| formula | space group | system | expt. | method | remark | result |
|---|---|---|---|---|---|---|
| orthorhombic SnCuZr | Pnma | neutral tin vacancy (V_Sn), μ_Sn at the Sn-rich limit | - | r2SCAN | ends as Cu on Sn's site beside a vacancy of Cu | defect formation enthalpy ΔHf 1.69 eV |
| chalcopyrite ZnSiSb₂ | - | zinc on the silicon site (Zn_Si), Δμ at the growth limit of lowest defect ΔHf | - | r2SCAN+rVV10 with HSE06 band edges | further charges may be stable | charge-state 0 formation energy (EF at the VB maximum) 0.56 eV; charge-state -1 formation energy (EF at the VB maximum) 0.64 eV; charge-state -2 formation energy (EF at the VB maximum) 0.92 eV |
| K-phase YSiO₂N | C2/c | substitutional aluminum on the silicon site (Al_Si), 8f site at (0.2, 0.21, 0.12) | - | r2SCAN with HSE06 band edges | further charges may be stable; By its imaginary polar vibration the perfect crystal would distort at 0 K, and these numbers are for the undistorted form | full width at half maximum of the emission band at room temperature for electron capture at charge 0 0.76 eV |
| MgPd2PtO6 | Cmmm | interstitial O, in equilibrium with the phases into which the crystal would decompose | - | r2SCAN with HSE06 band edges | further charges may be stable | charge-state +2 formation energy (EF at the VB maximum) 1.89 eV; charge-state 0 formation energy (EF at the VB maximum) 1.91 eV |
| triclinic In₂ZnTe₃Se | P1 | (001) facet, half a layer of In termination above Te, from the bulk band edges | - | r2SCAN+rVV10 | - | electron affinity 4.13 eV |
| cubic GaP | - | substitutional magnesium on the gallium site (Mg_Ga) | GaP (F-43m): defect level above the valence band = 59.9 meV (for Mg, acceptor); GaP (zincblende, F-43m): defect level above the valence band = 0.0599 eV (for Mg, shallow acceptor, Ga site) | HSE06 | - | acceptor ionization energy (0/1−) 0.06 eV; transition level ε(0/1−) measured down from the CBM 2.21 eV |
| orthorhombic ZrAgYS₄ | Imma | (001) facet, Ag termination above 2 S, from the bulk band edges | - | HSE06 | - | VBM depth below vacuum 5.81 eV |
| orthorhombic InHg₂CuS₄ | Pmn2₁ | substitutional tin on the indium site (Sn_In) | - | HSE06 | - | transition level ε(1+/0) measured from the VBM 0.72 eV; donor ionization energy (1+/0) 0.00 eV |
| monoclinic ordered CuGaTe₀.₅S₁.₅ | C2 | sulfur on the tellurium site (S_Te), Δμ at the growth limit of lowest defect ΔHf | - | r2SCAN with HSE06 band edges | Its formation energy is below zero at every Fermi level, so either the crystal takes up this defect in bulk, or a competing phase that would limit it isn't listed | formation energy for EF in the middle of the band gap -0.14 eV |
| orthorhombic LaGaO3 | Pnma | Mg on La's site, in the growth that favours it most | - | r2SCAN with HSE06 band edges | - | charge-state +1 formation energy (EF at the VB maximum) 2.23 eV; charge-state -1 formation energy (EF at the VB maximum) 3.96 eV |
| orthorhombic RuSbAs | Pmn2₁ | (010) facet, Sb termination above Ru, from the bulk band edges | - | HSE06 | - | electron affinity 4.69 eV |
| orthorhombic CdRbCl₃ | Pnma | chlorine vacancy (V_Cl), Wyckoff 4c, x = 0.33, y = 0.25, z = 0.5, in the chemical potential limit that most favors the defect | - | r2SCAN+rVV10 with HSE06 band edges | - | charge-state +1 formation energy (EF at the VB maximum) -2.29 eV; charge-state 0 formation energy (EF at the VB maximum) 1.77 eV; charge-state -1 formation energy (EF at the VB maximum) 5.06 eV |